Calculated properties

Formula & Space group & System & Functional & Result \\
\hline
MgSnP2 & I-42d, No. 122 & +2.4% uniaxial strain along [110] & DFT (r2SCAN) & E_strained − E_unstrained 3.256 meV/atom; uniaxial stress (tension positive) 1.723 GPa \\
In5Al2P4As3 & R3m & +0.8% biaxial strain in the (0001) plane & DFT (r2SCAN) & E_strained − E_unstrained 1.454 meV/atom; mean in-plane stress (negative in compression) 1.138 GPa \\